Si•(O₂Si) dangling bond near the Si(001)/SiO2 boundary in interface model 2, 0.9 Å into the amorphous SiO2 from interface 1, total charge 0, reaction: Si• + HCl → Si-Cl + H by HSE06 (remark: one path at one site in one model; a route with other bond changes is lower; not checked against measurements) → energy at the top of the minimum-energy path relative to the unreacted neutral dangling bond and isolated HCl 0.78 eV
•Ga≡N3 defect near the interface of SiO2 on polar-face GaN, 0.7 Å into the GaN from interface 1, the Ga face, (0001), of GaN against SiO2, total charge 0, reaction: among the atoms of Ga• + HCl, a step that breaks O-H and forms Ga-Cl by HSE06 (remark: one path at one site in one model; a more direct path may be much lower; an end point may not be fully relaxed; not checked against measurements) → energy at the top of the minimum-energy path relative to the unreacted neutral dangling bond and isolated HCl 0.86 eV
SiO2 on Si0.75Ge0.25(001) strained to Si, Si dangling bond (backed by two Si and one Ge, a model of the Pb1 centre) near the interface, 1.0 Å into the Si0.75Ge0.25 from interface 1, total charge 0, reaction: Si• + HCl → Si-Cl + H by HSE06 (remark: one path at one site in one model; a route with other bond changes is lower; not checked against measurements) → energy at the top of the minimum-energy path relative to the unreacted neutral dangling bond and isolated HCl 1.91 eV